Calculated properties

Task: estimate the HSE06 (partly with r²SCAN force constants) + T-matrix and Boltzmann transport result for Ni on Si's site in 4H-SiC (P63mc) (4H polytype, hexagonal (h) Si site, charge -1, 3 unpaired electrons, no free-carrier scattering, 1e20 defects/cm³, averaged over directions) (remark: the same calculation in r2SCAN missed its lab check on dopants that give free carriers; the defect's scattering is probably a little low; leaves out scattering by the defect's spin or reorientation; from a small supercell, whose images affect the defect strongly).
Answer: lattice thermal conductivity at 300 K (with only the defect's force-constant change) 349 W/(m K)